Calculated properties

[r2SCAN] Gd₂IrO₅ in No. 2 (remark: the magnetic order is undecided): largest site-resolved magnetic moment = 6.83 μB, saturation magnetization = 0.00 T, E(lowest non-FM order) − E(FM) = -5 meV per magnetic atom
[r2SCAN] Ca₂ZrO₃ in No. 148: largest site-resolved magnetic moment = 0.12 μB
[r²SCAN+U+rVV10] LaVF₇ in No. 4 (remark: the magnetic order is undecided): largest site-resolved magnetic moment = 0.77 μB, saturation magnetization = 0.09 T, E(lowest non-FM order) − E(FM) = 0.0 meV per magnetic atom
[r²SCAN+U+rVV10] FeTa3O6F6 in R3m: largest site-resolved magnetic moment = 4.03 μB, saturation magnetization = 0.00 T, E(lowest non-FM order) − E(FM) = -6 meV per magnetic atom